{"compound": "orthorhombic Cu₂ZnIn₂S₅", "space_group": "C222₁", "method": "hybrid DFT (HSE06)", "computed band gap [eV]": 1.48}